DFT results

DFT (r2SCAN) gives the asymmetric Σ3 [1-10] tilt grain boundary with (44-5)/(-2-27) boundary planes in fcc Al a shortest Al-Al distance of 2.69 Å. DFT (r2SCAN) predicts that the Σ33 (714)[11-2] symmetric tilt grain boundary in CsCl-type NiAl has a shortest Al-Al distance of 2.52 Å, a shortest Al-Ni distance of 2.29 Å and a shortest Ni-Ni distance of 2.33 Å. DFT (r2SCAN) gives the Σ3 (11-1)/(-1-15)[1-10] asymmetric tilt grain boundary in L12 Al3Sc a shortest Al-Al distance of 2.73 Å, a shortest Al-Sc distance of 2.77 Å and a shortest Sc-Sc distance of 3.04 Å. DFT (r2SCAN) gives the (323) twin boundary in θ-CuAl2 (remark: may include another fault beside the boundary) a shortest Al-Al distance of 2.60 Å, a shortest Al-Cu distance of 2.43 Å and a shortest Cu-Cu distance of 2.39 Å. rev-vdW-DF2 predicts that V7Al45 (space group C2/m) has a shortest Al-Al distance of 2.610 Å, a shortest Al-V distance of 2.522 Å and a shortest V-V distance of 2.586 Å. DFT (r2SCAN) gives PtAl2 (space group Fm-3m) (fluorite-type structure, in shear on (001) along [100], other stresses relaxed) (remark: past the first instability in r2SCAN) a shortest Al-Al distance (among the unstrained crystal's neighbours, at the highest stress) of 2.84 Å, a longest Al-Al distance (among the unstrained crystal's neighbours, at the highest stress) of 3.23 Å, a shortest Pt-Al distance (among the unstrained crystal's neighbours, at the highest stress) of 2.54 Å and a longest Pt-Al distance (among the unstrained crystal's neighbours, at the highest stress) of 2.58 Å. DFT (r2SCAN) gives the Σ3 (111)[1-10] symmetric tilt grain boundary in CsCl-type RuAl a shortest Al-Al distance of 2.92 Å, a shortest Al-Ru distance of 2.49 Å and a shortest Ru-Ru distance of 2.32 Å. DFT (r2SCAN) predicts that the Σ77 (8-23)[11-2] symmetric tilt grain boundary in CsCl-type IrAl has a shortest Al-Al distance of 2.54 Å, a shortest Al-Ir distance of 2.40 Å and a shortest Ir-Ir distance of 2.47 Å.